When Sc on Si's site next to Si on C's site in 4H-SiC in P63mc (4H polytype, charge +3, on the Si site with 4 C at 1.88 to 1.89 Å and the C site with 4 Si at 1.89 Å) is calculated with r2SCAN meta-GGA (remark: such values missed their lab check; the frozen core may make Si's shifts 10 to 20% too large), the initial-state Si 2p core-level shift ΔEB with respect to the perfect crystal for the atom at 1.6 Å from the defect centre is 2.07 eV, the mean initial-state Si 2p binding energy shift of 2 atoms at 2.9 Å from the defect centre, relative to the pristine crystal is 1.15 eV, the mean initial-state Si 2p binding energy shift of 2 atoms at 3.0 Å from the defect centre, relative to the pristine crystal is 1.31 eV, the initial-state Si 2p core-level shift ΔEB with respect to the perfect crystal for the atom at 3.1 Å from the defect centre is 0.59 eV, the mean initial-state Si 2p binding energy shift of 2 atoms at 3.6 Å from the defect centre, relative to the pristine crystal is 1.48 eV and the initial-state Si 2p core-level shift ΔEB with respect to the perfect crystal for the atom at 3.7 Å from the defect centre is 1.54 eV.

We ran r2SCAN meta-GGA on the Ga_{Si}-Mg_{Si} complex in quartz (SiO2) in #154 (charge -1) (remark: such values missed their lab check) and found that its initial-state Si 2p core-level shift ΔEB with respect to the perfect crystal for the atom at 4.6 Å from the defect centre is -1.56 eV and its initial-state O 1s core-level shift ΔEB with respect to the perfect crystal for the atom at 4.6 Å from the defect centre is -0.92 eV.

When the P_{Si}-V_{O} complex in tetragonal HfSiO4 in #141 (charge -3) is calculated with r2SCAN meta-GGA (remark: such values missed their lab check), the initial-state Si 2p core-level shift ΔEB with respect to the perfect crystal for the atom at 3.3 Å from the defect centre is -0.84 eV, the initial-state O 1s core-level binding-energy shift relative to the perfect crystal (single atom 3.4 Å from the defect center, lower value of the 2 inequivalent sites at that distance) is -1.06 eV, the initial-state O 1s core-level binding energy shift relative to the pristine crystal, averaged over 2 atoms at 3.4 Å from the defect center (higher value of 2 inequivalent site types at that distance) is -0.93 eV, the initial-state Si 2p core-level shift ΔEB with respect to the perfect crystal for the atom at 3.4 Å from the defect centre is -0.73 eV, the initial-state O 1s core-level shift ΔEB with respect to the perfect crystal for the atom at 3.8 Å from the defect centre is -0.85 eV and the initial-state O 1s core-level shift ΔEB with respect to the perfect crystal for the atom at 4.8 Å from the defect centre is -1.15 eV.

We ran r2SCAN meta-GGA on La on Zr's site next to a vacancy of O in ZrSiO4 in I41/amd (charge -1) (remark: such values missed their lab check; the frozen core may make Si's shifts 10 to 20% too large) and found that its initial-state Si 2p core-level shift ΔEB with respect to the perfect crystal for the atom at 2.4 Å from the defect centre is -0.94 eV and its initial-state Si 2p core-level shift ΔEB with respect to the perfect crystal for the atom at 3.0 Å from the defect centre is -0.43 eV.

We ran r2SCAN meta-GGA on Pt on Si's site next to interstitial Na in diamond cubic Si in Fd-3m (charge -1) (remark: such values missed their lab check; the ground state's spin is unsure; one k-point can split like atoms by about 0.3 eV; the frozen core may make Si's shifts 10 to 20% too large) and found that its Si 2p BE(defective) − BE(pristine), initial state only, 4-atom mean for the lower-valued of 2 kinds of site at 4.2 Å from the defect centre is -0.46 eV, its initial-state chemical shift of the silicon 2p binding energy, referenced to the perfect lattice, for the atom with the higher value of 2 distinct kinds lying 4.2 Å from the centre of the defect is -0.02 eV, its mean initial-state Si 2p binding energy shift of 2 atoms at 4.7 Å from the defect centre, relative to the pristine crystal is -0.32 eV and its mean initial-state Si 2p binding energy shift of 2 atoms at 4.8 Å from the defect centre, relative to the pristine crystal is -0.41 eV.